DFT results

crystal & symmetry & system & theory & shortest As–Hf separation, defect charge -1 [Å] & off-center distance of the As dopant, charge state -1 [Å] \\
\hline
HfO2 & Pca21 & As on O's site, on the 4a site with 3 Hf + 1 O neighbours at a mean 2.21 Å & DD-RSH-CAM & 2.47 & 0.52 \\